First-principles data

Within rev-vdW-DF2, Ru₃Zn (Pmmm) is found to have a N(E) within ~0.2 eV of E_F of 0.991 states/eV per atom and a mean Fermi velocity ⟨v_F⟩ of 3.929 10⁵ m/s.